Calculated properties

An O atom (bonded to 1 In and 2 Ga; 3.15 Å from the defect) at an O vacancy (charge +2; the missing O was bonded to 1 In, 1 Ga and 1 Zn; nearest metals In at 2.2 Å, Zn at 2.2 Å, Ga at 2.8 Å, Zn at 3.1 Å and In at 3.5 Å) in amorphous InGaZnO4 with a low mass density of 5.24 g cm⁻³ was studied in LAK on r2SCAN geometries (remark: such values missed their lab check; a learned potential made the glass; includes a lasting rearrangement of the glass), where its oxygen-17 quadrupolar coupling C_Q equals 6.20 MHz.
Within rev-vdW-DF2//r2SCAN+rVV10, the reaction Si-H* + SnCl4 → Si-Cl* + SnHCl3 on H-capped silicon (100)-(2×1) surface, one H on each atom of the dimers (slab cell with a surface area of 1.18 nm²) (remark: not checked against measurements) is found to have a reaction energy from the separated reactants to the adsorbed products of -0.50 eV, a reaction energy between isolated reactants and isolated products of -0.24 eV and a desorption energy of the gaseous by-product of 0.26 eV.